HfPtSi₂ (Pmc2₁, no. 26), (010) face, 13.6 Å film by r2SCAN meta-GGA (remark: doubtful: it includes the strain energy of another functional's geometry) → E_surf 2.64 J m-2
ordered Cd₀.₅Zn₀.₅C₂N₂S₂ (I4̄, no. 82), neutral N on the S site (NS), 28-atom cell by HSE06@PBE → calculated widest DOS gap near the Fermi level E_F 2.845 eV, calculated E_LUMO − E_HOMO 1.792 eV, net spin magnetization integrated over the cell 1 Bohr magnetons, max. atomic spin moment m_s 0.192 Bohr magnetons
ordered PbS₀.₅Se₀.₅ (P4/nmm, no. 129), (100) face, 8.5 Å film by HSE06@PBE → conduction band minimum below the vacuum level 3.23 eV
WC-type VN (P-6m2), (11-20) surface, 5.4 Å film by DFT (PBEsol) → E_surf 3.64 J m-2
InGaAlP₃ (P3m1, no. 156), Si substituting for P (SiP) (next to 1 Ga and 3 In), 1 in 12 by vdW-DF-C09 (remark: doubtful: the moment doesn't fit the electron count, so bands are partly filled on this k-mesh) → net spin magnetization integrated over the cell 0.555 Bohr magnetons, max. atomic spin moment m_s 0.196 Bohr magnetons
TaAl3, (100) film, about 8 Å thick by r2SCAN meta-GGA → DOS within ~0.2 eV of E_F 0.474 states/eV per atom
In₆PtGe₂O₉ (Fm3̄m, no. 225), neutral O vacancy (VO) (14-fold site), 36-atom cell by DFT (PBE) → average outward breathing displacement of the defect's nearest neighbours 0.005 Å, maximum host-atom displacement Δr_max 0.068 Å
ordered Mg₀.₅Hg₀.₅Se₀.₅Te₀.₅ (Cm, no. 8) by optB88-vdW → mean atomic volume 31.5 Å3/atom
TaCo2 (R-3m), neutral Ta-on-Co antisite (site 1 of 2), under +1% of biaxial strain in the (111) plane, 24-atom cell by r2SCAN meta-GGA → DOS within ~0.4 eV of E_F 1.243 states/eV per atom
Ni4InSb (P-6m2) by DFT-LDA → heat of formation -0.12 eV per atom
FePt₂Ni (P4/mmm, no. 123), (110) face, 7.7 Å film by DFT (PBE) → work function 5.06 eV
ScGaAlN₃ (P3m1, no. 156), (112̄0) face, 4.8 Å film by r2SCAN meta-GGA → calculated lowest direct bandgap 1.800 eV
monoclinic tungsten diphosphide, (100) face, 3.7 Å film by DFT (PBE) → work function 4.70 eV
SnPb2GeSe4 (P4/mmm) by DFT-LDA → Hill-averaged shear modulus G_H 35.55 GPa, Young's modulus (Voigt–Reuss–Hill average) 89.13 GPa, frequency of the highest optical mode at Γ in the computed cell 123.5 cm⁻¹, Poisson's ratio (Voigt–Reuss–Hill average) 0.254, longitudinal sound velocity v_l (polycrystalline) 3.803 km s⁻¹, polycrystalline transverse sound velocity 2.185 km s⁻¹
ZrTi2N3 (P-3m1), neutral N interstitial, 24-atom cell by DFT (PBEsol) → DOS within ~0.4 eV of E_F 0.348 states/eV per atom
magnesium metasilicate (MgSiO₃) (C2/m, no. 12), (100) face, 10.4 Å film by MACE-MPA-0+D3(BJ) (machine-learned potential) → E_surf 1.24 J m-2
fluorite-type cobalt disilicide (Fm3̄m, no. 225), (111) face, 18.3 Å film by DFT (PBEsol) (remark: doubtful: it includes the strain energy of another functional's geometry) → E_surf 1.72 J m-2
KRb2Au3Sb2 (R-3m) by PET-MAD-S 1.6 (machine-learned potential) → Hill-averaged shear modulus G_H 6.23 GPa, Young's modulus (Voigt–Reuss–Hill average) 17.06 GPa, c11 32.53 GPa, c12 14.21 GPa, c13 14.53 GPa, c33 45.27 GPa
HfZrN2 (P-6m2), (11-20) surface, 7.8 Å film by DFT-LDA → DOS within ~0.2 eV of E_F 0.536 states/eV per atom
Sc₆InN₇ (C2/m, no. 12), O substituting for N (ON) (site 2 of 4), 1 in 14 by DFT-LDA → calculated widest DOS gap near the Fermi level E_F 0.463 eV, calculated E_LUMO − E_HOMO 0.000 eV
ordered Zr₀.₅Ti₀.₅Si (Pmn2₁, no. 31), (100) face, 7.5 Å film by RPBE (remark: doubtful: it includes the strain energy of another functional's geometry) → E_surf 1.66 J m-2
ordered Sn₀.₅Ge₀.₅O₂ (Cmmm, no. 65), (100) face, 6.5 Å film by RPBE → calculated lowest direct bandgap 1.190 eV
silicon(IV) oxide (SiO₂) (P1, no. 1), N substituting for O (NO) (site 1 of 8), 1 in 16 by SevenNet-0 (machine-learned potential) → substitutional energy 5.33 eV
rock-salt gallium monoarsenide (Fm3̄m, no. 225) by GFN1-xTB (tight binding) → K_0 70 GPa; vs measured: GaAs (F-43m): bulk modulus 74.8 GPa (single crystal, 300 K, from single-crystal elastic constants)
ordered Ga₀.₅Al₀.₅B₂N₃ (Cm, no. 8), neutral N vacancy (VN) (site 4 of 6), 36-atom cell, from the pure elements by r2SCAN+D3(BJ)-ATM → defect formation energy 4.96 eV
AlGa3N4 (P-43m) by HSE06@PBE → calculated widest DOS gap near the Fermi level E_F 3.626 eV, calculated E_LUMO − E_HOMO 3.626 eV; vs measured: Al0.25Ga0.75N (alloy, amorphous): optical gap 4.1 eV (film, from transmission cutoff near 300 nm, UV-visible transmission)
Li₄GeS₃O (Cmc2₁, no. 36), Ga substituting for Ge (GaGe), 1 in 4 by DFT (PBE) → a 9.633 Å, unit-cell parameter b 8.816 Å, lattice parameter c 6.981 Å, mean dopant–nearest-neighbour distance 1.889 Å, ΔV_atom/V_atom -0.234 %
chromium(III) vanadate (CrVO₄) (I4₁md, no. 109), (110) face, 9.1 Å film by DFT (PBE) → max. atomic spin moment m_s 2.560 Bohr magnetons
Fe₃Pt₆NiAg₂ (C2/m, no. 12) by MACE-MPA-0 (machine-learned potential) → heat of formation -0.07 eV per atom
TiW2 (P-3m1), (11-20) surface, 11.1 Å film by DFT (PBE) → work function 4.65 eV
HfTaSi (Pnma, no. 62) by PET-MAD-S 1.6 (machine-learned potential) (remark: without LO-TO splitting) → highest phonon wavenumber at q = 0 (without LO–TO splitting) 386 cm⁻¹
ZnGaPS (R3m, no. 160), neutral Ga vacancy (VGa), 28-atom cell, from the pure elements by r2SCAN meta-GGA → defect formation energy 4.77 eV